DFT results

| compound | system | functional | remark | intensity-weighted centroid of the harmonic frequencies [1/cm] |
|---|---|---|---|---|
| α-cristobalite SiO<sub>2</sub>(101) with a single-silanol density of 4.9 nm⁻² | band of the O-H stretch of OH bonded to In (2 modes per cell) at the reacting site before the step In-O-H* + HfCl4 → In-O-HfCl3* + HCl (earlier: InMe3 binds at O-H and loses Me as CH4, then H2O replaces the grafted group's Me with OH, releasing CH4 (twice)), 1.6 nm² cell | PBEsol | such values missed their lab check in r2SCAN+rVV10 | 3704 |